SnSi₂O₆ (space group No. 21), on the lattice of GeSi2O6; HSE06@PBE; computed electronic band gap 5.2 eV
ZrGeO₄ (space group No. 123); HSEsol; computed minimum vertical band gap 0.360 eV
HfWN2 (space group P-6m2), +4.5% biaxial strain in the (0001) plane; r²SCAN; average volume per atom 11 Å^3/atom
ordered LiNb₀.₅Ta₀.₅O₃ (space group No. 146); PBE0@PBE; computed minimum vertical band gap 6.754 eV